pristine Mo(110), surface Mo atom (bonded to H and 10 Mo, and to Si of the adsorbate; level with the adsorbate-free surface's top heavy atom; one of 2 alike) beside intact adsorbed SiH2(NHtBu)2, coverage 0.65 per nm² | r2SCAN ΔSCF on r2SCAN+rVV10 geometries (remark: its lab check passed, but had no case like this; at best metastable, as a reacted form is lower) | Mo 3d5/2 core-level binding energy relative to E$_{F}$ (calibrated against one experimental peak) 227.55 eV | Mo 3d5/2 relative binding energy (substrate line set to zero) -0.35 eV | initial-state term of ΔE$_{B}$(Mo 3d5/2) relative to the substrate line -0.30 eV | final-state contribution to the Mo 3d5/2 core-level shift relative to the substrate peak -0.05 eV